DFT results

At the r2SCAN+rVV10, for the best-conducting or the mean polarisation level, NbSn$_{2}$ (Fddd) shows an energy of the lowest-lying plasmon mode for the most conducting or the mean polarization of 16.51 eV.
At the DD-RSH-CAM with spin-orbit coupling level, BaNH (Pnma) shows a calculated band-gap energy of 3.31 eV.
At the r2SCAN+rVV10 level, NaCaSb (Pnma) shows a m$_{h}$* along the heaviest direction of 1.08 mₑ, a splitting between the top two valence bands at the VBM of 0.04 eV, a minimum interband spacing to the next-higher band over near-edge electron states of 0.00 eV, a minimum VB1–VB2 splitting over states near the VBM of 0.00 eV and a mean effective mass m* of the heavier charge carrier of 0.70 mₑ.
At the r2SCAN, from the optical spectrum level, YNiAlSi (Cmcm) shows a Drude plasma frequency of 4.92 eV.
At the r2SCAN level, LuOs3B (Pm-3m) shows a cell volume per atom of 14.4 Å³/atom.
At the r2SCAN+rVV10 level, CaPoI (P4/nmm) shows a ρ of 6.12 g/cm^3, an energy relative to competing phases of 120 meV per atom, an atomization energy per atom of 3.39 eV atom⁻¹ and a D(E$_{F}$) of 0.15 per eV per atom.
At the r2SCAN level, BaS2 (C2/c) shows a formation energy per atom of -1.67 eV atom⁻¹.
According to r2SCAN's bands fitted to HSE06's (with spin-orbit coupling), BeICl (Immm) (temperature: 300, bands: hse06, carriers: holes, doping: 19) has a HSE06+SOC band gap of the bands used of 5.22 eV.
According to r2SCAN, NaAu2Bi (Fm-3m) has a formation energy per atom of -0.16 eV atom⁻¹.
According to r2SCAN+rVV10, orthorhombic Hg<sub>4</sub>As<sub>2</sub>BrCl (Pmma, #51) has a net magnetic moment μ of 0.00 Bohr magnetons per atom.
According to r2SCAN+D4, Y$_{2}$PtN$_{2}$ (I4/mmm) has a net magnetic moment μ of 0.00 Bohr magnetons per atom.
At the PBE level, K2ZnSb4 (I-42d) (element: Sb) shows a principal EFG component V$_{zz}$ at Sb of -31.92 10²¹ V/m², a field-gradient asymmetry (V$_{xx}$ − V$_{yy}$)/V$_{zz}$ at the Sb nucleus of 0.63, an antimony-121 quadrupolar coupling constant C$_{Q}$ of 419.16 MHz and a position of the highest-frequency Sb-121 NQR line of 117.83 MHz.
At the r2SCAN with the coupling to phonons level, KTa$_{2}$S$_{4}$ (Pmm2) shows a r2SCAN Sommerfeld coefficient of 8.18 mJ/(mol K²).
At the r2SCAN level, γ′-Fe$_{3}$NiN shows an rms Fermi velocity of 2.76 10⁵ m/s and an ω_p²(majority spin) − ω_p²(minority spin) of -1.1 eV².
According to r2SCAN, quasi-harmonic to first order, Ag7Sn (P-6m2) has a mean linear thermal expansion coefficient at 300 K from r2SCAN of 21.9 ppm/K, an average Grüneisen parameter at 300 K (r2SCAN) of 2.72 and a thermal pressure coefficient αK_T at 300 K calculated with r²SCAN of 6.16 MPa/K.
According to r2SCAN, CsCu$_{4}$P$_{2}$ (Cmmm) has an energy relative to competing phases of 11 meV per atom and a D(E$_{F}$) of 0.32 per eV per atom.